orthorhombic In₅N₂Sb₃ [Imm2], under 1 GPa
functional: DFT-PBEsol
V/N: 22.6 Å^3/atom

IrRu6 [R-3m]
functional: DFT-PBEsol
V/N: 13.5 Å^3/atom